First-principles data

formula, space group, system, functional, result, measured
HfMoO5, Pm, -1.5% biaxial strain in the (001) plane, GGA-PBEsol, average volume per atom 13.1 Å3/atom, -
rock-salt AlAs, "Fm-3m, cubic", -, MACE-MPA-0 (machine-learned potential), longitudinal acoustic velocity (polycrystalline average) 5.369 km/s; polycrystalline transverse sound velocity 2.877 km/s; θ_D from the mean sound velocity 362.7 K, "AlAs (F-43m): longitudinal speed of sound 5.7 km/s (approximate, derived from GaAs/AlAs superlattice line frequencies with elastic model, along growth axis, Raman folded acoustic phonons); AlAs (cubic, F-43m): Debye temperature 417 K (300 K)"